trigonal ordered W0.5Mo0.5S0.5SeTe0.5 [P3m1], ε_biax = +2% in the (0001) plane by PET-MAD-S 1.6+D3(BJ) (machine-learned potential) => volume 21.7 Å³ per atom